Task: estimate the HSE06 result for a titanium–chlorine defect pair (Ti$_{Si}$–Cl$_{C}$) in 4H-CSi (4H polytype, charge +1, spin 1, on the quasi-cubic site of C and the quasi-cubic site of Si, about Cs symmetry, nucleus: Si with 4 C at 1.87 to 1.90 Å, 4.8 Å from the atom with the most spin, mean of 2 alike) (remark: the ground state is unsure; the isotropic part lacks core polarization).
Answer: principal ²⁹Si hyperfine value (smallest in size) -13.7 MHz, principal ²⁹Si hyperfine value (middle in size) -13.9 MHz and principal ²⁹Si hyperfine value (largest in size) -16.1 MHz

Task: estimate the HSE06 result for a fluorine–sulfur defect pair (F$_{i}$–S$_{Si}$) in Si-I (charge 0, spin 1/2, about Cs symmetry, nucleus: Si with 4 Si at 2.36 to 2.37 Å, 8.06 Å from the atom with the most spin) (remark: probably depends on the cell's size; sensitive to the k-mesh; the isotropic part lacks core polarization).
Answer: principal ²⁹Si hyperfine value (smallest in size) -19.5 MHz, principal ²⁹Si hyperfine value (middle in size) -19.6 MHz and principal ²⁹Si hyperfine value (largest in size) -20.4 MHz

Q: What does HSE06 give for substitutional nickel on the silicon site (Ni$_{Si}$) in zinc blende GeSi (F$\bar{4}$3m) (an ordered alloy, charge -1, spin 1/2, about Cs symmetry, nucleus: Si with 4 Ge at 2.40 to 2.42 Å, 3.74 Å from the atom with the most spin, mean of 2 alike) (remark: not the lowest state that a search found; not HSE06's ground state; the isotropic part lacks core polarization)?
A: The principal ²⁹Si hyperfine value (smallest in size) is -17.2 MHz, the principal ²⁹Si hyperfine value (middle in size) is -17.8 MHz and the principal ²⁹Si hyperfine value (largest in size) is -22.8 MHz.